First-principles data

[BEEF-vdW on rev-vdW-DF2 geometries] pristine (111) facet of Al, ordered monolayer of the thiol C11H22S (R-SH → RS* + ½ H2, R = undec-10-enyl), 4.84 molecules/nm², 1 per cell (remark: this kind of calculation missed its lab check; such changes were mostly too negative; a thicker slab binds a little more weakly): overlayer-induced change in work function ΔW = -0.56 eV